Simulation summary

We ran r2SCAN+rVV10 on the reaction Ge-H* + MgCp2 → Ge-C5H5* + MgH(C5H5) (ligand's swap with surface hydrogen) on Ge(100)-(2×1), with one H on each dimer atom (1.28 nm² cell) (remark: not checked against measurements; no saddle was found) and found that its activation energy from the adsorbed state is 1.85 eV and its overall barrier height, largest energy difference between any state and a later, higher one, counting desorption is 1.85 eV.
When the reaction H2(g) + Cl* → H* + HCl(g) (exchange with a surface group; the molecule's H atom bonds to the surface group's Cl atom, and the rest of the molecule stays on the surface) at a surface In atom on otherwise clean InN(10-10) (a neighbouring N bears H, 1.61 nm² cell) is calculated with rev-vdW-DF2//r2SCAN+rVV10 (remark: not checked against measurements; the saddle may be that of another motion), the activation energy from the adsorbed state is 1.08 eV, the ΔE‡ measured from the infinitely separated reactants is 0.97 eV, the reverse barrier from the adsorbed products is 0.02 eV and the overall barrier height, largest energy difference between any state and a later, higher one, counting desorption is 1.31 eV.
We ran HSE06-D3(BJ)//r2SCAN+rVV10 on the reaction H2 → H* + H* (dissociative adsorption) on clean AlN(10-10) (0.93 nm² supercell) (remark: r2SCAN+rVV10 missed its lab check on barriers) and found that its activation energy from the adsorbed state is 0.03 eV, its ΔE‡ measured from the infinitely separated reactants is -0.29 eV and its reverse reaction barrier is 1.17 eV.
We ran rev-vdW-DF2//r2SCAN+rVV10 on the reaction H2O(g) → OH* + H* (dissociative adsorption; OH goes to the In atom and H to the P atom) at two bonded surface atoms (bare In and bare P) on clean InP(111)A-(2×2) surface (1.80 nm² supercell) (remark: r2SCAN+rVV10 missed its lab check on barriers) and found that its activation energy from the adsorbed state is 1.06 eV, its ΔE‡ measured from the infinitely separated reactants is 0.63 eV and its reverse reaction barrier is 0.79 eV.
We ran RPBE//r2SCAN+rVV10 on the reaction O-SiH2(NHtBu)* + H2O2 → O-SiH(NHtBu)(OH)* + H2O (oxidant's insertion; following O-H* + SiH2(NHtBu)2 → O-SiH2(NHtBu)* + tBuNH2; the grafted Si is bonded to one O of the surface) on α-cristobalite SiO2(101) with 4.9 single silanols per nm² (1.63 nm² cell) (remark: not checked against measurements) and found that its activation energy from the adsorbed state is 1.18 eV, its energy of the activated complex with the isolated reactants taken as zero is 0.87 eV and its reverse barrier from the adsorbed products is 5.55 eV.
When the reaction O-InMe2* + O3 → O-InMe(OOOMe)* (oxidant's insertion; following O-H* + InMe3 → O-InMe2* + CH4; the grafted In is bonded to one O and one OH of the surface) on hydroxylated bixbyite In2O3(111), OH_br density = 3.4 nm⁻² (br = bridging) (1.78 nm² supercell) is calculated with r2SCAN+rVV10 (remark: not checked against measurements; a barrierless path may exist; one determinant describes ozone poorly; the saddle may be that of another motion; the surface has already gained unpaired spins), the activation energy from the adsorbed state is 0.16 eV.
When the reaction H(g) + CH3* → CH4(g) (abstraction by a radical) at a surface C atom on diamond (111) (H-terminated apart from the reacting site) (H on an adjacent C, 0.88 nm² surface cell) is calculated with r2SCAN+rVV10 (remark: this method missed its lab check on barriers), the activation energy from the adsorbed state is 0.98 eV, the ΔE‡ measured from the infinitely separated reactants is 0.95 eV and the reverse barrier from the adsorbed products is 2.34 eV.
We ran HSE06-D3(BJ)//r2SCAN+rVV10 on the ligand transfer O* + BF3 → O-BF2* + F*, which hands F to a top Mg atom (originally bonded to 5 O) on clean MgO(100) (1.41 nm² supercell) (remark: not checked against measurements; a lower path may exist; the saddle may be that of another motion) and found that its activation energy from the adsorbed state is 2.32 eV, its relative energy of the transition state, with the separated reactants as zero is 0.03 eV and its E_a,rev is 0.02 eV.
We ran RPBE//r2SCAN+rVV10 on the ligand transfer F* + AlCl(CH3)2 → Cl* + AlF(CH3)2, which hands Cl to a top Ga atom (originally bonded to 3 F and 2 O) on fluorinated beta-Ga2O3(010), 11.6 F/nm² (1.37 nm² supercell) (remark: r2SCAN+rVV10 missed its lab check on barriers; a higher saddle may lie on the way; a lower path may exist; the surface is metastable, as it has a lower form) and found that its activation energy from the adsorbed state is 0.41 eV, its relative energy of the transition state, with the separated reactants as zero is -0.34 eV and its reverse barrier from the adsorbed products is 0.43 eV.
When the etch step (*N)2ZrF2 + HF(g) → (*N)ZrF3 + *NH (HF breaking the Zr-N back bond; once the site has reacted with 1 HF; Zr in place of the reacting Si atom; the site also has a dative bond to *NH; the site also has a dative bond to *NH2) on β-Si3N4(0001) with 6.0 NH2 and 6.0 NH per nm² (1.50 nm² cell) is calculated with HSE06-D3(BJ)//r2SCAN+rVV10 (remark: r2SCAN+rVV10 missed its lab check on barriers; a higher saddle may lie on the way; the saddle covers only a later part of the step; the saddle may be that of another motion), the activation energy relative to the start of the reaction path is 0.41 eV, the transition-state energy minus the sum of the isolated reactant energies is -0.45 eV and the effective barrier (largest energy rise from an earlier to a later state along the pathway) is 0.41 eV.
We ran RPBE//r2SCAN+rVV10 on the reaction O-Zr(C5H5)(NMe2)2* + H2O → O-Zr(C5H5)(NMe2)(OH)* + HNMe2 (co-reactant's ligand exchange; following O-H* + ZrCp(NMe2)3 → O-Zr(C5H5)(NMe2)2* + HNMe2; the grafted Zr is bonded to one O and one OH of the surface) on La2O3 (0001) (hexagonal, hydroxylated, 10.0 OH/nm²) (1.20 nm² supercell) (remark: r2SCAN+rVV10 missed its lab check on barriers; the barrier may be largely the molecule's release from another site) and found that its activation energy from the adsorbed state is 0.40 eV, its ΔE‡ measured from the infinitely separated reactants is 0.15 eV and its reverse barrier from the adsorbed products is 0.62 eV.
We ran RPBE//r2SCAN+rVV10 on the reaction O-H* + SiMe3(NHSiMe3) → O-SiMe3* + SiMe3(NH2) (first ligand exchange) on hydroxylated m-HfO2(-111) with 2.3 terminal and 2.3 bridging OH groups per nm² (1.31 nm² supercell) (remark: r2SCAN+rVV10 missed its lab check on barriers; a higher saddle may lie on the way; a more strongly bound state lies off this path; other bonds change too; the barrier may be largely the molecule's release from another site) and found that its activation energy from the adsorbed state is 0.69 eV.